DFT results

crystal & space group & system & functional & remark & result \\
\hline
ordered Sn$_{0.25}$Ge$_{0.5}$Si$_{0.25}$O$_{2}$ & Cmmm, No. 65 & ε_[010] = -1.6%, uniaxial & mBJ & - & harmonic mean of the directional hole effective masses 1.742 m_0 \\
BaCuAlF6 & P312 & at 1.5 GPa & DFT-HSE06 & - & V/N 15.1 Å³/atom \\
C6H5BrN2 & P-1 & - & rVV10 & - & theoretical min. direct gap 1.812 eV \\
CaMgYTaO$_{6}$ & F$\bar{4}$3m, No. 216 & - & DFT-HSE06 & - & theoretical min. direct gap 4.752 eV; harmonic mean of the directional hole effective masses 1.062 m_0 \\
Pd$_{2}$PtCd$_{2}$O$_{8}$ & C2/m, No. 12 & - & MACE-MPA-0 (machine-learned potential) & without LO-TO splitting & maximum zone-center phonon frequency (no LO-TO splitting) 580 cm⁻¹ \\
Ba$_{2}$AlGeP & P2$_{1}$/m, No. 11 & - & DFT-PBEsol & - & softest optical mode frequency at q = 0 (negative if unstable) 48.65 cm⁻¹ \\
LiLa2RuO6 & C2/m & -1.2% biaxial strain in the (001) plane & SevenNet-l3i5 (machine-learned potential) & - & strain-induced change in total energy 2.030 meV per atom; average in-plane normal stress (+ tensile, − compressive) -2.186 GPa \\
SnPtS$_{2}$Te$_{2}$ & Imm2, No. 44 & ε_[010] = -1%, uniaxial & DFT-PBEsol & - & V/N 25.5 Å³/atom \\